Computed values

compound & space group & theory & result \\
\hline
C16H13F6N5O & P1 & r²SCAN+rVV10 & 2p orbital population per N atom (occupied states) 3.4; VBM-referenced center of mass of the occupied N 2p partial DOS -4.65 eV; 2p orbital population per F atom (occupied states) 5.2; VBM-referenced center of mass of the occupied F 2p partial DOS -6.13 eV \\
Ba2Ag3AuIn4 & P-4m2 & r²SCAN & free-carrier plasma energy without interband screening 4.35 eV; minimum principal-axis bare plasma energy ħω_p,min 2.62 eV; lowest plasmon energy ħω_pl 9.25 eV; plasmonic FOM (−Re ε/Im ε) at 633 nm 1.0; solar-weighted absorptance of an optically thick sample 32 %; VLT (10 nm film) 39 % \\
MnIn₂PaO₆ & #146 & r²SCAN+U & D(EF) with spin-orbit interaction 0.37 per eV per atom \\
Ca2Ir2Zn3 & C2/m & r²SCAN & theoretical band gap including spin-orbit coupling 0.00 eV \\
CaYAg6 & Pm-3 & r²SCAN & formation enthalpy -0.18 eV per atom \\
Li(O₂)₄ & #166 & r²SCAN & density of states at the Fermi level 0.030 per eV per atom \\
V3Ru2Rh & P4/mmm & r²SCAN & Drude plasma frequency 4.74 eV; √⟨v_F²⟩ 3.17 ×10⁵ m/s; ρλ 8.34 ×10⁻¹⁶ Ω m²; minimum plasma energy ħω_p 4.28 eV; maximum plasma frequency 4.95 eV; ρλ along the most favorable axis 7.57 ×10⁻¹⁶ Ω m² \\
C₇H₇CuNO₆ & #15 & r²SCAN+rVV10 & bulk-to-shear modulus ratio 1.92; P-wave velocity VP 5.30 km/s; sound velocity vT (shear mode) 2.94 km/s; Debye velocity 3.27 km/s; Debye temp. 470 K; minimum lattice thermal conductivity κ_min 1.4 W/(m K) \\
Sc₂Pd₄GeSi & #38 & r²SCAN & 3d orbital population per Sc atom (occupied states) 1.8; centroid of the occupied Sc 3d PDOS (EF = 0) -2.25 eV; 4d orbital population per Pd atom (occupied states) 9.2; centroid of the occupied Pd 4d PDOS (EF = 0) -3.73 eV; 4s orbital population per Ge atom (occupied states) 1.4; centroid of the occupied Ge 4s PDOS (EF = 0) -9.35 eV \\
ScMnGe & P-62m & r²SCAN & size of the Mn NMR quadrupolar coupling CQ 19.3 MHz; highest Mn NQR frequency 5.66 MHz \\
Ca₃MgIn₁₂ & #123 & r²SCAN & volume-normalised absorption cross-section of a small spherical particle in water over 400–700 nm 8.4 μm²/μm³; volume-normalised absorption cross-section of a small spherical particle in water over 700–1350 nm 1.6 μm²/μm³ \\
UMoO₄ & #65 & r²SCAN+U & effective hole mass along the crystallographic c axis 1.0 m₀; m*h,a 2.1 m₀; effective hole mass parallel to b 3.1 m₀ \\
MgIn₄Bi₃ & #2 & r²SCAN+rVV10 & principal component of the electric field gradient at the magnesium site -0.81 ×10²¹ V/m²; EFG asymmetry (Mg) 0.50; size of the Mg NMR quadrupolar coupling CQ 3.91 MHz; highest Mg NQR frequency 1.12 MHz \\
LaYNi₂Al₄ & #38 & r²SCAN & resistivity–mean free path product along the worst axis 28.2 ×10⁻¹⁶ Ω m² \\
SnGeSiO₆ & #149 & r²SCAN & in-plane (ab) hole effective mass 13 m₀; effective hole mass along the crystallographic c axis 1.4 m₀ \\
Rb2YbCdAs2 & P-4m2 & r²SCAN+rVV10 & principal component of the electric field gradient at the arsenic site -16.3 ×10²¹ V/m²; EFG asymmetry (As) 0.82; size of the As NMR quadrupolar coupling CQ 123 MHz; highest As NQR frequency 67.8 MHz \\